{"compound": "monoclinic Ga2O3", "system": "substitutional cobalt on the gallium site (Co(Ga)), charge -1, spin 3/2, on the Ga site with 6 O at a mean 2.00 Å, about Cs symmetry, nucleus: O with 3 Ga at 1.84 to 2.03 Å and 1 Co at 2.09 Å, 2.09 Å from the atom with the most spin, mean of 3 alike", "method": "r2SCAN on HSE06 geometries", "remark": "the sign means little, as η is near 1", "nuclear quadrupole coupling constant of ¹⁷O [MHz]": -3.11}
{"compound": "a-InGaZnO4 (low density, 5.53 g/cc)", "system": "Zn atom (bonded to 4 O; 3.71 Å from the defect) at interstitial H (charge +1; as a hydroxyl; nearest metals Ga at 2.4 Å, Ga at 2.6 Å, Zn at 2.6 Å, Zn at 2.9 Å and Ga at 3.0 Å)", "method": "LAK on r2SCAN geometries", "remark": "such values missed their lab check; a learned potential made the glass; the sign means little, as η is near 1", "⁶⁷Zn quadrupole coupling constant (C_Q) [MHz]": 35.7}
{"compound": "ZrO2, tetragonal, S.G. P42/nmc", "system": "clamped to the polar phase's (011) plane at +2% biaxial strain, in its own lowest orientation", "method": "DFT-LDA", "remark": "not checked against measurements; the tetragonal cell is distorted, and is tetragonal only on average; the atoms moved further after the cell was relaxed, which leaves some stress", "calculated band gap [eV]": 4.27}
{"compound": "SiO2 (amorphous, Si:OH = 6:1, model formula Si36O75H6)", "system": "reaction Si-O + NH3 → Si-NH2 + H-O of one molecule with one Si-O bond, at one 1.61 Å bond picked as typical, with the attacked Si bonded to 4 O, and the leaving O to 2 Si at an angle of 156° to the bond", "method": "PBE0-D3(BJ) on r2SCAN+rVV10 geometries", "remark": "the glass is a bond-switching model", "calculated E_g(Γ) before the molecule arrives [eV]": 8.18, "calculated supercell band gap at Γ with the unreacted molecule nearby [eV]": 6.42, "calculated gamma-point energy gap of the simulation cell at the TS geometry [eV]": 7.32, "calculated Γ-point electronic gap of the cell in the reaction's final state [eV]": 7.32}